First-principles data

Crystal	Symmetry	Theory	Inverse absorption coefficient α⁻¹ at 30.4 nm from time-dependent density functional theory [nm]	Inverse absorption coefficient α⁻¹ at 58.4 nm from time-dependent density functional theory [nm]	30.4 nm reflectivity calculated with time-dependent DFT [%]	58.4 nm reflectivity calculated with time-dependent DFT [%]
BC2N	R3m	r²SCAN	23.9	4.8	4.6	40.7